Relaxed structures from a DFT study of Al on Hf's site next to W on Hf's site in HfO2 (P21/c)

They can include metastable forms, forms that only their symmetry keeps from distorting, and reference structures, such as a clean host or a free molecule. Many lattices were held, and may come from another functional. Learned potentials proposed many of the starting structures, and made any amorphous part.

A supercell with the defect (1 Al, 46 Hf, 96 O and 1 W atoms, charge -1, net moment 2 μB), relaxed in HSE06:
144
Lattice="-4.2489 10.3633 -5.2169 4.2489 10.3633 5.2169 11.0918 -5.1816 -5.2374" pbc="T T T"
Al 7.884 5.296 -8.732
O 6.236 6.416 -8.024
O 6.741 3.897 -7.743
O 6.645 8.988 -7.733
O 8.489 0.895 -7.056
O 8.504 6.024 -7.072
O 3.444 6.058 -7.032
O 8.487 11.242 -7.042
W 5.156 4.976 -6.822
Hf 5.09 10.134 -6.764
Hf 7.314 7.497 -6.369
Hf 7.308 2.395 -6.331
Hf 2.212 7.541 -6.301
O 8.967 -1.663 -6.013
O 3.916 3.5 -6.03
O 9.034 3.458 -6.017
O -1.193 8.646 -6.021
O 9.019 8.632 -6.047
O 3.9 8.657 -6.016
O 10.689 -3.765 -5.529
O 5.747 1.27 -5.356
O 10.849 1.264 -5.351
O 5.729 6.444 -5.375
O 10.856 6.444 -5.355
O 5.755 11.633 -5.353
O 10.86 11.66 -5.354
O 0.63 6.433 -5.341
O 0.616 11.607 -5.339
O 6.213 3.965 -5.176
O 1.114 9.101 -5.107
O 6.219 9.112 -5.124
O 8.046 6.889 -4.456
O 8.044 1.726 -4.431
O 2.938 6.892 -4.418
O -2.293 11.955 -4.397
O 2.94 12.075 -4.437
O 8.076 12.104 -4.428
Hf 9.802 -2.433 -4.163
Hf 4.65 2.827 -4.174
Hf 4.664 7.988 -4.153
Hf 9.754 7.991 -4.163
Hf 9.764 2.805 -4.145
Hf -0.477 8.011 -4.128
Hf -0.571 13.095 -4.134
Hf 4.649 13.175 -4.149
Hf 9.837 13.238 -4.147
Hf 6.89 0.211 -3.702
Hf 11.976 0.213 -3.715
Hf 1.752 5.395 -3.692
Hf 6.867 5.407 -3.719
Hf 11.989 5.402 -3.709
Hf 1.764 10.576 -3.704
Hf 6.888 10.598 -3.725
Hf 11.989 10.592 -3.708
Hf 6.883 15.762 -3.688
O 8.592 -0.888 -3.413
O 3.453 4.283 -3.386
O 8.578 4.307 -3.423
O -1.66 9.471 -3.387
O 3.478 9.486 -3.415
O 8.592 9.495 -3.429
O 3.462 14.667 -3.411
O 8.605 14.658 -3.352
O 5.316 11.704 -2.751
O 5.313 1.336 -2.739
O 10.427 1.323 -2.739
O 0.196 6.518 -2.726
O 5.303 6.509 -2.738
O 10.403 6.521 -2.749
O 0.196 11.681 -2.728
O 10.429 11.73 -2.74
O 5.342 16.87 -2.726
O 5.785 -1.346 -2.502
O 0.649 3.832 -2.495
O 5.785 3.849 -2.521
O 10.891 3.845 -2.503
O 0.678 9.027 -2.497
O 5.79 9.027 -2.508
O 10.892 9.04 -2.512
O 0.651 14.201 -2.496
O 5.777 14.221 -2.504
O 2.513 0.873 -1.843
O 7.622 0.875 -1.818
O 2.498 6.042 -1.802
O 7.619 6.065 -1.837
O 12.702 6.059 -1.84
O 2.512 11.246 -1.823
O 7.62 11.239 -1.832
O 2.494 16.436 -1.823
Hf 4.222 -0.219 -1.541
Hf 4.198 4.932 -1.516
Hf -0.903 4.956 -1.516
Hf 9.331 4.971 -1.543
Hf -0.89 10.136 -1.527
Hf 4.228 10.149 -1.54
Hf 9.331 10.154 -1.54
Hf -0.896 15.328 -1.523
Hf 4.205 15.335 -1.529
Hf 1.286 2.314 -1.067
Hf 6.43 2.373 -1.093
Hf 11.581 2.382 -1.081
Hf 6.436 7.548 -1.094
Hf 1.327 7.553 -1.083
Hf 11.553 7.565 -1.096
Hf 1.323 12.737 -1.094
Hf 6.471 12.762 -1.107
Hf 1.331 17.952 -1.079
O 3 3.437 -0.767
O 8.148 3.476 -0.808
O 13.286 3.5 -0.786
O 8.15 8.649 -0.812
O 3.042 8.65 -0.801
O 3.032 13.838 -0.802
O 4.872 6.423 -0.124
O 9.98 6.44 -0.127
O 4.892 11.626 -0.147
O 0.234 3.946 0.118
O 5.317 3.897 0.109
O 10.473 3.935 0.112
O 0.247 9.103 0.123
O 5.35 9.101 0.108
O 10.449 9.112 0.104
O 0.229 14.307 0.115
O 5.347 14.288 0.108
O 0.267 19.621 0.175
O 2.072 6.889 0.798
O 7.184 6.881 0.784
O 12.29 6.888 0.784
O 2.074 12.078 0.788
O 7.206 12.08 0.764
O 2.075 17.263 0.79
Hf 3.777 7.998 1.09
Hf 8.899 7.982 1.069
Hf 3.791 13.17 1.076
Hf 5.982 5.38 1.515
Hf 6.021 10.584 1.498
O 2.585 4.283 1.823
O 2.603 9.485 1.819
O 7.726 9.478 1.795
O 2.599 14.666 1.809
O 4.462 11.675 2.437
O 4.432 6.512 2.487
O 4.92 9.03 2.726
Hf 3.368 10.189 3.719
